First-principles data

With r²SCAN, we obtain for Y$_{3}$GaSe$_{2}$ (No. 71) a second-order elastic constant C$_{44}$ of 38.2 GPa, a second-order elastic constant C$_{55}$ of 75.6 GPa and a second-order elastic constant C$_{66}$ of 33.6 GPa.
Calculations on SrMnOS (No. 36) with r²SCAN yield a net magnetization of 0.00 μB/atom.
With HSE06, we obtain for C$_{16}$H$_{16}$N$_{2}$ (No. 9) a calculated E$_{g}$^dir of 3.85 eV and a bandgap calculated with spin–orbit coupling (SOC) of 3.81 eV.
Calculations on Ti$_{2}$Fe$_{3}$Sb$_{2}$ (No. 160) with r²SCAN yield a free-carrier plasma frequency of 0.79 eV, an rms electron group velocity at E$_{F}$ of 1.41 ×10⁵ m/s, a ρλ of 119 ×10⁻¹⁶ Ω m², a ħω_p,min of 0.74 eV, a max. plasma freq. of 0.87 eV and a ρλ along the most favorable axis of 95.3 ×10⁻¹⁶ Ω m².
With r²SCAN, we obtain for Ba9Nb10O30 (P-1) a DOS at the Fermi level of 0.24 per eV per atom.
With r²SCAN+rVV10, we obtain for C$_{7}$H$_{5}$Cl$_{2}$NS (No. 14) an occupation n_2p per C atom of 2.7, a VBM-referenced center of mass of the occupied C 2p partial DOS of -5.32 eV, an occupation n_1s per H atom of 0.6, a VBM-referenced center of mass of the occupied H 1s partial DOS of -6.41 eV, an occupation n_2p per N atom of 3.6 and a VBM-referenced center of mass of the occupied N 2p partial DOS of -6.70 eV.
With r²SCAN+rVV10, we obtain for NaLiHfTe$_{3}$ (No. 11) an energy above the ground-state hull of 38 meV/atom, an atomisation energy per atom of 3.87 eV per atom, a calculated density of 5.85 g cm⁻³ and a spin-orbit-corrected formation energy per atom of -1.041 eV per atom.
With r²SCAN, we obtain for Co$_{4}$Zn$_{5}$ (No. 139) a reflectance at a wavelength of 450 nm of 49 %, a reflectance at a wavelength of 550 nm of 50 %, a reflectance at a wavelength of 633 nm of 46 % and a reflectance at a wavelength of 650 nm of 47 %.